Computed values

Rb₂NbCl₆ (Fm3̄m), (111) surface plane, 5.7 Å thick
functional: DFT-PBEsol
density of states within about 0.2 eV of the Fermi level: 1.239 states/eV per atom

ZnAlSbTe (Cm)
functional: DFT-PBEsol
volume: 28.7 Å³ per atom

ZrPtSe₂Te₂ (P3̄m1), Bi at the Pt position, 1 of 4 replaced
functional: DFT-PBEsol
density of states within about 0.4 eV of the Fermi level: 0.355 states/eV per atom

TiPtPdAu (I4̄m2)
functional: DFT-PBEsol
elastic constant C13: 176.1 GPa
elastic constant C33: 316.9 GPa
elastic constant C44: 114.3 GPa
Poisson's ratio (Hill average): 0.323
longitudinal speed of sound in a polycrystal: 4.737 km/s
transverse speed of sound in a polycrystal: 2.424 km/s

Ti₂BiSb (P2₁)
functional: vdW-DF-C09
remark: doubtful: it includes the strain energy of another functional's geometry
energy of mixing from TiBi and TiSb in the P213 structure: 7.012 meV/atom

NiCu2Al (I-4m2), neutral Cu vacancy (site 1 of 2), 32-atom cell, from the pure elements
functional: rVV10
remark: doubtful: it includes the strain energy of another functional's geometry
formation energy: 0.80 eV

NbCr (Pm3̄m), neutral Cr monovacancy, 32-atom supercell
functional: r²SCAN-L
density of states within about 0.4 eV of the Fermi level: 1.114 states/eV per atom

Mn₄CuO₈ (C2/m), (100) surface plane, 7.6 Å thick
functional: DFT-PBEsol
largest spin moment on one atom: 3.298 μB